{"formula": "ordered Cd1.5Mg0.5SnS3", "sg": "#99", "xc": "vdW-DF-cx", "remark": "doubtful", "density of states within about 0.4 eV of the Fermi energy [states/eV per atom]": 0.128}
{"formula": "ordered CuCl0.6Br0.4", "sg": "#71", "xc": "PET-OMat-S (machine-learned potential)", "remark": "without LO-TO splitting", "highest phonon wavenumber at q = 0 (without LO–TO splitting) [cm^-1]": 173}